At the r2SCAN with spin–orbit coupling level, Cs3SbO3 (P213) shows a hole-band spin splitting of 0.00 meV and a conduction-band spin splitting of 3 meV.
According to r2SCAN with spin–orbit coupling, Sr3BN3 (P4/mmm) has a hole-band spin splitting of 0.00 meV, a linear-in-k valence-band spin-splitting parameter of 0.00 eV Å, a conduction-band spin splitting of 0.00 meV and a k-linear conduction-band spin-splitting coefficient of 0.00 eV Å.
At the r2SCAN with spin–orbit coupling level, Cs2CdSnBr6 (Fm-3m) shows a hole-band spin splitting of 0.00 meV, a linear-in-k valence-band spin-splitting parameter of 0.00 eV Å, a conduction-band spin splitting of 0.00 meV and a k-linear conduction-band spin-splitting coefficient of 0.00 eV Å.
At the r2SCAN with spin–orbit coupling level, Ag6ClF5 (C2/m) shows a hole-band spin splitting of 0.00 meV, a linear-in-k valence-band spin-splitting parameter of 0.00 eV Å, a conduction-band spin splitting of 0.00 meV and a k-linear conduction-band spin-splitting coefficient of 0.00 eV Å.
According to r2SCAN with spin–orbit coupling, C12H17ClN2OS (P-1) has a hole-band spin splitting of 0.00 meV, a linear-in-k valence-band spin-splitting parameter of 0.00 eV Å, a conduction-band spin splitting of 0.00 meV and a k-linear conduction-band spin-splitting coefficient of 0.00 eV Å.
At the r2SCAN with spin–orbit coupling level, Rb2ThS3 (C2/m) shows a hole-band spin splitting of 0.00 meV, a linear-in-k valence-band spin-splitting parameter of 0.00 eV Å, a conduction-band spin splitting of 0.00 meV and a k-linear conduction-band spin-splitting coefficient of 0.00 eV Å.
At the r2SCAN with spin–orbit coupling level, C2H8INS (P21/c) shows a hole-band spin splitting of 0.00 meV, a linear-in-k valence-band spin-splitting parameter of 0.00 eV Å, a conduction-band spin splitting of 0.00 meV and a k-linear conduction-band spin-splitting coefficient of 0.00 eV Å.
At the r2SCAN with spin–orbit coupling level, TlZnInCl4 (P21/m) shows a hole-band spin splitting of 0.00 meV, a linear-in-k valence-band spin-splitting parameter of 0.00 eV Å, a conduction-band spin splitting of 0.00 meV and a k-linear conduction-band spin-splitting coefficient of 0.00 eV Å.
At the r2SCAN with spin–orbit coupling level, BaZnGeSe4 (Ama2) shows a hole-band spin splitting of 0.00 meV and a conduction-band spin splitting of 0.00 meV.
According to r2SCAN with spin–orbit coupling, KAg5S3 (P-62c) has a hole-band spin splitting of 0.00 meV and a conduction-band spin splitting of 0.00 meV.
According to r2SCAN with spin–orbit coupling, BaCuAsS4 (I-4) has a hole-band spin splitting of 0.00 meV and a conduction-band spin splitting of 0.00 meV.
At the r2SCAN with spin–orbit coupling level, BaPdTe (P-6m2) shows a hole-band spin splitting of 0.00 meV, a linear-in-k valence-band spin-splitting parameter of 0.07 eV Å and a conduction-band spin splitting of 0.00 meV.
At the r2SCAN with spin–orbit coupling level, Fr2BiInI6 (Fm-3m) shows a hole-band spin splitting of 0.00 meV, a linear-in-k valence-band spin-splitting parameter of 0.00 eV Å, a conduction-band spin splitting of 0.00 meV and a k-linear conduction-band spin-splitting coefficient of 0.00 eV Å.
At the r2SCAN with spin–orbit coupling level, Ba5Sb2O2 (C2/m) shows a hole-band spin splitting of 0.00 meV, a linear-in-k valence-band spin-splitting parameter of 0.00 eV Å, a conduction-band spin splitting of 0.00 meV and a k-linear conduction-band spin-splitting coefficient of 0.00 eV Å.
According to r2SCAN with spin–orbit coupling, C16H10F2N2 (P21/c) has a hole-band spin splitting of 0.00 meV, a linear-in-k valence-band spin-splitting parameter of 0.00 eV Å, a conduction-band spin splitting of 0.00 meV and a k-linear conduction-band spin-splitting coefficient of 0.00 eV Å.
According to r2SCAN with spin–orbit coupling, Bi2ZnB2O7 (Pba2) has a hole-band spin splitting of 7 meV, a linear-in-k valence-band spin-splitting parameter of 0.08 eV Å, a conduction-band spin splitting of 23 meV and a k-linear conduction-band spin-splitting coefficient of 0.47 eV Å.
According to r2SCAN with spin–orbit coupling, KBiSn2Br8 (P2/m) has a hole-band spin splitting of 0.00 meV, a linear-in-k valence-band spin-splitting parameter of 0.00 eV Å, a conduction-band spin splitting of 0.00 meV and a k-linear conduction-band spin-splitting coefficient of 0.00 eV Å.
According to r2SCAN with spin–orbit coupling, Cs4Ag6S5 (P31m) has a hole-band spin splitting of 0.00 meV and a conduction-band spin splitting of 0.00 meV.
According to r2SCAN with spin–orbit coupling, C16H11N3 (P-1) has a hole-band spin splitting of 0.00 meV, a linear-in-k valence-band spin-splitting parameter of 0.00 eV Å, a conduction-band spin splitting of 0.00 meV and a k-linear conduction-band spin-splitting coefficient of 0.00 eV Å.
At the r2SCAN with spin–orbit coupling level, NaMoSbO5 (P21/c) shows a hole-band spin splitting of 0.00 meV, a linear-in-k valence-band spin-splitting parameter of 0.00 eV Å, a conduction-band spin splitting of 0.00 meV and a k-linear conduction-band spin-splitting coefficient of 0.00 eV Å.
According to r2SCAN with spin–orbit coupling, ScIrCl6 (C2) has a hole-band spin splitting of 52 meV and a conduction-band spin splitting of 35 meV.
At the r2SCAN with spin–orbit coupling level, C9H13CuIN9S3 (P-1) shows a hole-band spin splitting of 0.00 meV, a linear-in-k valence-band spin-splitting parameter of 0.00 eV Å, a conduction-band spin splitting of 0.00 meV and a k-linear conduction-band spin-splitting coefficient of 0.00 eV Å.
At the r2SCAN with spin–orbit coupling level, C5H7BrO2Pd (P-1) shows a hole-band spin splitting of 0.00 meV, a linear-in-k valence-band spin-splitting parameter of 0.00 eV Å, a conduction-band spin splitting of 0.00 meV and a k-linear conduction-band spin-splitting coefficient of 0.00 eV Å.
According to r2SCAN with spin–orbit coupling, YAgO3 (Pbcm) has a hole-band spin splitting of 0.00 meV, a linear-in-k valence-band spin-splitting parameter of 0.00 eV Å, a conduction-band spin splitting of 0.00 meV and a k-linear conduction-band spin-splitting coefficient of 0.00 eV Å.